Q: What does r2SCAN give for Sr2CaTi3Pd6Sb6 (P3m1)?
A: The net magnetic moment is 0.00 μB per atom.

Q: What does r2SCAN give for Li4Al4Ti2Nb4WO25 (P1)?
A: The shear modulus is 78 GPa and the Young's modulus is 203 GPa.

Q: What does r2SCAN give for a (301)-oriented surface of Cs2 S3 Sn2 (I2₁3, No. 199)?
A: The surface energy is 0.16 J/m².

Task: estimate the r2SCAN+rVV10 result for K2Ge2O3 (R-3m).
Answer: net magnetic moment 0.00 μB per atom

Q: What does r2SCAN+DMFT at 600 K give for Ca1 La3 O14 Rh4 (R3̄m, No. 166) (double counting: following, bands: r2scan, kelvin: 600)?
A: The resistivity's change with a tenth of the assumed scattering rate is 30 % and the paramagnet's electronic thermal conductivity at 600 K by DMFT is 3.4 W/(m K).

Q: What does revTPSS give for Ga1 Y1 Zn1 (P6₃mc, No. 186)?
A: The formation energy is -0.64 eV per atom.

Q: What does r2SCAN give for ZrCuSiAs-type LaZnAsO (P4/nmm) (temperature: 300)?
A: The lattice thermal conductivity in its best direction at 300 K by the Boltzmann equation in r2SCAN is 7.36 W/(m K), the mean lattice thermal conductivity with one isotope of each element at 300 K by the Boltzmann equation in r2SCAN is 5.98 W/(m K), the share of the heat-carrying phonons' scattering that is by four-phonon collisions at 300 K by the Boltzmann equation in r2SCAN is 6.7 %, the free path beyond which half of the heat is carried at 300 K by the Boltzmann equation in r2SCAN is 20.0 nm, the lattice thermal conductivity along a at 300 K by the Boltzmann equation in r2SCAN is 7.36 W/(m K) and the lattice thermal conductivity along b at 300 K by the Boltzmann equation in r2SCAN is 7.36 W/(m K).

As measured, Ti3O5 (C2/m) has a refractive index of 2.32 (at 589 nm, greatest principal value).
Task: estimate the r2SCAN+U with independent particles and r2SCAN+U's gap, at long wavelengths result for Ti₃O₅ (trititanium pentoxide) (Cc, No. 9).
Answer: long-wave birefringence by independent particles 0.378 and long-wave refractive index by independent particles 2.71